- antipolar orthorhombic (Pbca) ZrO2 with Zn on 6.25% of the cation sites and compensating vacancies on 3.12% of the O sites, stress-free, one quasi-random Zr30Zn2O62 cell: HSE06 on r²SCAN+rVV10 geometries (remark: not checked against measurements) energy relative to the polar Pca21 phase -2.3 meV per formula unit